Simulation summary

formula & symmetry & method & remark & bulk over shear modulus & longitudinal sound speed [km/s] & transverse sound speed [km/s] & mean sound speed [km/s] & Debye temperature [K] & minimum lattice thermal conductivity [W/(m K)] & measured \\
\hline
Ba3In2P4 & C2/c & r2SCAN+rVV10 & - & 1.92 & 4.06 & 2.25 & 2.51 & 240 & 0.49 & - \\
La2Mg6In3 & P-62m & r2SCAN & metallic, and in good metals electrons carry most of the heat & 2.47 & 3.94 & 2.02 & 2.26 & 225 & 0.49 & - \\
Ba4PtAg3 & Pmm2 & r2SCAN & metallic, and in good metals electrons carry most of the heat & 2.14 & 2.62 & 1.40 & 1.57 & 144 & 0.29 & - \\
red ZnP2 & - & r2SCAN & - & 1.63 & 6.26 & 3.64 & 4.04 & 446 & 1.0 & Debye temperature = 465 K (α) \\
BiCuPdS3 & P212121 & r2SCAN & - & 2.66 & 3.75 & 1.88 & 2.11 & 230 & 0.56 & - \\
monoclinic Ca3Ag2Au4 & C2/m & r2SCAN & metallic, and in good metals electrons carry most of the heat & 3.77 & 3.07 & 1.36 & 1.53 & 161 & 0.40 & - \\
orthorhombic Ga5As2PS3 & Pmm2 & r2SCAN & - & 1.66 & 4.76 & 2.75 & 3.05 & 323 & 0.72 & - \\
monoclinic Hf3ZrPt4 & Pm & r2SCAN & metallic, and in good metals electrons carry most of the heat & 3.30 & 4.11 & 1.91 & 2.15 & 241 & 0.62 & - \\
orthorhombic Ca2GeN2 & Cmce & r2SCAN & metallic, and in good metals electrons carry most of the heat & 1.47 & 6.51 & 3.89 & 4.30 & 512 & 1.3 & - \\
Co2MnO6 & P-1 & r2SCAN+U+rVV10 & - & 1.69 & 5.41 & 3.11 & 3.45 & 476 & 1.4 & - \\
rhombohedral BaAu2Zn & R-3m & r2SCAN & metallic, and in good metals electrons carry most of the heat & 2.56 & 2.99 & 1.51 & 1.70 & 172 & 0.39 & - \\
pyrite-type PbO2 & - & r2SCAN & - & 2.49 & 4.91 & 2.51 & 2.81 & 357 & 1.0 & - \\
trigonal SrMoAsO6 & P312 & r2SCAN+U & - & 2.37 & 5.91 & 3.07 & 3.43 & 430 & 1.2 & - \\
tetragonal BaSr4Fe5O15 & P4/mmm & r2SCAN+U & metallic, and in good metals electrons carry most of the heat & 1.61 & 7.16 & 4.18 & 4.63 & 609 & 1.7 & - \\
tetragonal TiMn2Ga5 & I4/mmm & r2SCAN & metallic, and in good metals electrons carry most of the heat & 1.33 & 5.18 & 3.18 & 3.51 & 428 & 1.1 & - \\
rhombohedral Zn3TeO6 & R-3 & r2SCAN & - & 3.52 & 5.53 & 2.51 & 2.83 & 376 & 1.2 & - \\
orthorhombic V2FeRh3 & Cmmm & r2SCAN & metallic, and in good metals electrons carry most of the heat & 1.95 & 6.17 & 3.41 & 3.80 & 476 & 1.3 & - \\
IrSbSe4 & C2/m & r2SCAN+rVV10 & - & 1.50 & 3.20 & 1.90 & 2.11 & 218 & 0.47 & - \\
La4NiBi2 & I4/mmm & r2SCAN+rVV10 & metallic, and in good metals electrons carry most of the heat & 2.13 & 3.27 & 1.76 & 1.96 & 183 & 0.37 & - \\
SbSiTe3 & R-3 & r2SCAN+rVV10 & - & 1.76 & 2.82 & 1.60 & 1.78 & 167 & 0.33 & - \\
tetragonal Nb4Ni5Sn5 & I-4 & r2SCAN & - & 1.93 & 5.39 & 2.98 & 3.32 & 373 & 0.90 & - \\
orthorhombic K2Co3(SO4)3(OH)2·2H2O & Cmc2_1 & r2SCAN+U & - & 1.89 & 5.09 & 2.83 & 3.16 & 423 & 1.2 & - \\
rhombohedral BaAu6Zn & R-3m & r2SCAN & metallic, and in good metals electrons carry most of the heat & 4.79 & 2.92 & 1.18 & 1.34 & 141 & 0.37 & - \\
tetragonal MgIn6Ga & P4/mmm & r2SCAN & metallic, and in good metals electrons carry most of the heat & 5.49 & 2.89 & 1.11 & 1.26 & 129 & 0.34 & - \\